DFT results

P1 Ru1 Se1 (P2_1/c, monoclinic), biaxially strained by +1.5% in the (001) plane
functional: HSE06 hybrid DFT
mean atomic volume: 16.4 Å3/atom

In1 N1 Ti3 (Pm-3m, cubic), biaxially strained by +2% in the (001) plane
functional: DFT (PBEsol)
mean atomic volume: 14.5 Å3/atom

Au2Al (Cmc21)
functional: DFT (PBEsol)
mean atomic volume: 16.8 Å3/atom

Mg4SeTe3 (R3m)
functional: vdW-DF-cx
mean atomic volume: 32.6 Å3/atom